Computed values

- corundum (Al<sub>2</sub>O<sub>3</sub>), chlorine replacing oxygen adjacent to gallium replacing aluminum, q = 0, S = 1/2, approximately C1 symmetry: DD-PBE0 on HSE06 geometries (remark: this charge is never the stable one) total spin-up minus spin-down population of the Al atoms 0.02 electrons, total spin-up minus spin-down population of the Cl atoms 0.05 electrons, total spin-up minus spin-down population of the Ga atoms 0.46 electrons, total spin-up minus spin-down population of the O atoms 0.47 electrons